Calculated properties

isolated slab with 6 metal-atom layers built from bulk ferroelectric Pca21 ZrO2 in the (100) orientation, polar axis c, 1×2 cell, bare, doped with 1 La for Zr and 1 interstitial H per 51 Å² cell, dopants in the second cation layer
functional: PBEsol on r2SCAN+rVV10 geometries
remark: the same calculation in r2SCAN+rVV10 missed its lab check; includes a move of the H to the surface
segregation energy relative to the film center (negative if favorable): -0.891 eV per La

isolated slab with 6 metal-atom layers built from bulk ferroelectric Pca21 HfO2 in the (001) orientation, polar axis ∥ c, per 1×2 cell of 52 Å²: 2 OH⁻ on the positive face, 2 H⁺ on the negative face, 2 La-for-Hf substitutions, 1 O vacancy, with La in the surface cation layer at the positive end of the polarization
functional: r2SCAN on r2SCAN+rVV10 geometries
remark: the same calculation in r2SCAN+rVV10 missed its lab check; the doped film is only metastable with the dopants in the middle
segregation energy relative to the film center (negative if favorable): -0.993 eV per La

isolated slab with 6 metal-atom layers built from bulk ferroelectric Pca21 Hf0.5Zr0.5O2 in the (100) orientation, polar axis c, Hf and Zr in alternate planes, 1×2 cell, bare, doped with 1 La for Hf and 1 interstitial H per 51 Å² cell, dopants in the second cation layer at the face with the lower vacuum level before doping
functional: one-shot HSE06 on r2SCAN+rVV10 orbitals and geometries
remark: the same calculation in r2SCAN+rVV10 missed its lab check; includes a move of the H to the surface
segregation energy relative to the film center (negative if favorable): -1.050 eV per La